Simulation summary

- Ca3Bi2Sb in P63/mcm: HSE12 computed band gap Eg 0.00 eV
- LaAgMoWO8 in I-4: r2SCAN+rVV10 computed band gap Eg 2.89 eV
- CuSbSe(1 0 0) slab in Pmn21, 9.6 Å film: PBEsol+DMFT computed band gap Eg 0.00 eV
- SrCo2Sb2 in I4/mmm, (101) surface, 4.0 Å film: HISS computed band gap Eg 0.00 eV
- Hf3TiS5Se3 in Cm, sheet, 1 layer: HSE06+D3(BJ) computed band gap Eg 1.28 eV
- SrRuSi2 in P21/m: HSE12s computed band gap Eg 0.00 eV
- Cd2ZnS2Se in Cmc21: HSE computed band gap Eg 2.34 eV
- NiV2O6(0 1 0) slab in Amm2, 10.7 Å film: HSE computed band gap Eg 2.72 eV
- Au5Sn4 in I4/m: HSE12 computed band gap Eg 0.00 eV
- Ca6SO2Cl6 in P-31m: HSE06+D3 computed band gap Eg 5.22 eV
- Ti2Ge(1 0 1) slab in I4/mcm, 7.8 Å film: HISS computed band gap Eg 0.00 eV
- Ba4GaO in Pmn21: GGA-PBEsol computed band gap Eg 0.00 eV
- CdHg2S3(0 1 0) slab in Cc, 6.2 Å film: HISS+SOC computed band gap Eg 2.32 eV
- SnGe2Te3 in P3m1: r2SCAN+rVV10 computed band gap Eg 0.48 eV
- Ag7AuSn in Imm2: PBEsol+D3(BJ) computed band gap Eg 0.00 eV
- AlGa3O4 in C2: GGA-PBEsol computed band gap Eg 2.14 eV
- La3Al2Sn2 in Immm, (100) surface, 8.8 Å film: HSE computed band gap Eg 0.00 eV
- LaPt3Al2 in Cmcm: HSE computed band gap Eg 0.00 eV
- U2Co2Al(1 0 0) slab in P4/mbm, 3.5 Å film: PBEsol+SOC computed band gap Eg 0.00 eV
- K3NiO2 in P42/mnm, (100) surface, 9.0 Å film: PBEsol+DMFT computed band gap Eg 1.85 eV
- FrLuS2(11-20) slab in R-3m, 6.0 Å film: HSE computed band gap Eg 2.52 eV
- SrAu5Ga(1 0 0) slab in I-4m2, 10.7 Å film: HSE computed band gap Eg 0.00 eV
- Ta5WPt2 in P-4m2: HSE computed band gap Eg 0.00 eV
- ScPd2Ga(11-20) slab in P63/mmc, 10.6 Å film: HSE12s computed band gap Eg 0.00 eV